Computed values

| formula | system | theory | remark | result |
|---|---|---|---|---|
| indium diffusion along the coincidence-site-lattice interface between copper (111) and titanium-terminated TiN(111) | 4:3 heterointerface supercell, azimuthal angle 30°, misfit strain of -2.4% and -2.4% accommodated in TiN | RPBE | the same calculation in r2SCAN missed its lab check; an idealized interface; may depend on the cell's width | segregation energy from the Cu lattice interior, most stable bulk site as reference (negative = stable segregation) -0.22 eV |
| Ti at the Σ27 (115)[1-10] symmetric tilt grain boundary in fcc Cu | 1.0 solute atoms per nm² | RPBE | the same calculation in r2SCAN missed its lab check; may depend on the cell's size | lowest segregation energy E_seg,min with respect to the most stable solute site in bulk Cu (negative if bound) -0.31 eV |
| N diffusion along the coincidence interface of Cu(111) with Ta-terminated trigonal Ta2N(0001) | 13:9 heterointerface supercell, azimuthal angle 13.9°, misfit strain of -1.2% and -1.2% accommodated in Ta2N | PBEsol | the same calculation in r2SCAN missed its lab check; an idealized interface; some host atoms leave their sites in the lowest form | segregation energy from the Cu lattice interior, most stable bulk site as reference (negative = stable segregation) -2.57 eV |